Pt(001) contact on GaAs(001) with Ga replaced by Ge at the interface, 1.56×10¹⁴ per cm² / hybrid DFT (HSE06) (remark: an idealized interface; the same calculation in r2SCAN failed its lab check on Si and Ge) / site energy when replacing gallium in the interior of GaAs, with the main interface site taken as zero 1.32 eV / solute energy measured from the principal interface site (substitutional for Ga, third GaAs atomic plane) 0.33 eV / energy change on moving the impurity from the main interface site to the Ga site in the first atomic layer of GaAs 0.00 eV